Calculated properties

crystal & space group & theory & result \\
\hline
Pt5Ag6 & Cm & MS0 & D(E) averaged from about 0.4 eV below to about 0.4 eV above EF 0.557 states/eV per atom \\
PtZn5Co3 & Imm2 & PBEsol & magnetization M 0.31 μB/atom \\